IGZO (ZnInGaO₄) (R3m), barium incorporated on the indium sublattice (BaIn), modeled as ordered, q = -1 defects at 1E20/cm³, no phonon scattering by electrons or holes by PBEsol (partly with r2SCAN force constants) + T-matrix and Boltzmann transport (remark: the same calculation in r2SCAN missed its lab check on dopants that give free carriers; the defect's scattering is probably a little low; the real, disordered material conducts heat much less well) => κ_lat perpendicular to c at 300 K 20.3 W/(m K), lattice contribution to the thermal conductivity in the c direction at 300 K 14.0 W/(m K)
clean monoclinic HfO₂(1̄11) surface, one impact of a neutral 25 eV He atom, incidence along the surface normal, lateral distance 0.80 Å to the O atom 1.2 Å below the top and 1.59 Å to the Hf atom 1.2 Å below the top, slab temperature 0 K by r2SCAN molecular dynamics (remark: the total energy wasn't well conserved; one trajectory, not a mean) => kinetic energy of all atoms neither sputtered nor reflected at the end of the run (333 fs) 8.01 eV, potential energy change at the end of the simulation (333 fs) 10.16 eV, final energy loss to the surrounding solid through damping after 333 fs 7.73 eV
CuInP2S6-type monolayer of CuBiP2Se6 in its polar form, the polar form is taken with its dipole pointing up, in an applied vertical field D/ε0, positive upward, atoms held fixed, steps are vacuum above minus below, without the applied field's own drop by r2SCAN+rVV10 (remark: not checked against measurements) => electrostatic potential step at D/ε0 = 2 V/nm 1410.9 mV
zirconium(IV) silicate (ZrSiO₄) (I4₁/amd), hydrogen interstitial paired with lanthanum incorporated on the zirconium sublattice (Hᵢ–La_Zr), charge -1, spin 1/2, about C1 symmetry, nucleus: O with 1 Si at 1.60 Å and 2 Zr at 2.15 to 2.20 Å, 2.15 Å from the atom with the most spin by DD-PBE0 on HSE06 geometries (remark: this charge is never the stable one; the sign means little, as η is near 1) => eQV_zz/h at the ¹⁷O nucleus -2.73 MHz